Crystal  System  Functional  Remark  Result
GaN  Cu(Ga) defect, defect charge -1, spin moment 1 μB, n_def = 1×10²⁰ cm⁻³, scattering by free carriers excluded, direction-averaged  PBEsol (partly with r²SCAN force constants) + T-matrix and Boltzmann transport  the same calculation in r2SCAN missed its lab check on dopants that give free carriers; the defect's scattering is probably a little low; leaves out scattering by the defect's spin or reorientation; sensitive to a small gap between the defect's levels  reduction of the lattice thermal conductivity at 300 K 72 %; added thermal resistivity at 300 K 12 m K/kW
clean C54-TiSi2(001) slab  surface Ti atom (bonded to 7 Si, and to Cl and Al of the adsorbate; level with the adsorbate-free surface's top heavy atom) beside intact adsorbed AlCl3, adsorbed at a surface density of 0.64 × 10¹⁴ per cm²  r²SCAN+rVV10  the thin slab distorts; the surface is metastable, as it has a lower form; at best metastable, as a reacted form is lower; a bond of the surface opens  shortest bond length Ti-Si 2.60 Å; longest bond length Ti-Si 2.78 Å; bond length Ti-Cl (to the adsorbate) 2.47 Å; bond length Ti-Al (to the adsorbate) 2.88 Å
ionizing electron–Ni(CO)(N2) collision in the gas phase that yields the Ni(CO) cation, a neutral N2 fragment and 2 free electrons  -  CCSD(T)//ωB97X-D3(BJ)  not checked against measurements; some of this molecule's thresholds have a large triples correction  thermochemical threshold energy at 0 K 8.97 eV
amorphous Ga-Zn oxide (Ga:Zn = 5:1)  Ga atom (bonded to 4 O; 3.69 Å from the defect) at interstitial H (charge +1; as a hydroxyl; nearest metals Ga at 2.4 Å, Zn at 2.4 Å, Ga at 2.6 Å, Ga at 3.1 Å and Ga at 3.2 Å)  DFT (r2SCAN)  not checked against measurements; a learned potential made the glass; without the cell's charged background, about 0.2 eV higher per unit of positive charge; with the core hole its sign may differ  initial-state Ga 1s binding-energy shift (relative to its element's mean in the defect-free film) 0.44 eV; initial-state Ga 1s binding-energy shift (relative to the same atom without the defect) 0.24 eV
gaseous Cu(OH2)  name: aquacopper  ωB97M-V//ωB97X-D3(BJ)  not checked against measurements  adiabatic electron affinity (the anion is in loosely held pieces) 1.32 eV
wet-etch step in which HBr in water breaks the Ge-S bond of the GeS2 cluster model GeH2(OH)-SGeH3  3 extra explicit H2O, [preassociated etchant] = 1 M, direct route, no adduct  B3LYP-D4/C-PCM  this method missed its lab check  Gibbs energy rise at 25 °C (between the two points that set ωB97M-V's barrier) 71.6 kJ/mol
amorphous InGaZnO4 of low density (5.24 g/cm³)  10 O atoms (those within 4 Å of the defect) at an O vacancy (charge +2; the missing O was bonded to 1 In and 3 Zn; nearest metals In at 2.2 Å, Zn at 2.3 Å, Zn at 2.4 Å, Zn at 2.5 Å and Ga at 3.6 Å)  DFT (r2SCAN)  not checked against measurements; a learned potential made the glass; includes a lasting rearrangement of the glass; without the cell's charged background, about 0.2 eV higher per unit of positive charge  mean initial-state O 1s binding-energy shift (relative to the same atoms without the defect) 0.26 eV
the reaction CO* → C* + O* on Co/Si-terminated CoSi2(110)  -  rev-vdW-DF2  a much lower path may exist  C-O distance in the transition state (breaking bond) 1.78 Å; magnitude of the transition state's imaginary frequency (rigid slab) 436 cm-1; net Bader charge on the adsorbate in the transition state -2.08 e; zero-point correction to the forward barrier -0.07 eV